- Al$_4$MnNiO$_9$ (space group No. 9): r²SCAN+U enthalpy of formation -2.78 eV per atom